We ran r2SCAN on RuNi3Al4 (P4/mmm) and found that its formation energy from the elements is -0.72 eV/atom.
We ran PET-OMat-S (machine-learned potential) on Y3TiN (Pm-3m) and found that its formation energy from the elements is -0.49 eV/atom.
When RbLi2LaCl6 (R-3) is calculated with WC (remark: doubtful: it includes the strain energy of another functional's geometry), the formation energy from the elements is -2.12 eV/atom.
When wurtzite mercuric sulfide is calculated with HSE06+D3(BJ), the formation energy from the elements is -0.29 eV/atom. In the lab, HgS (P3121) shows a formation enthalpy of -58.2 kJ/mol, or -0.302 eV/atom (298 K, red form).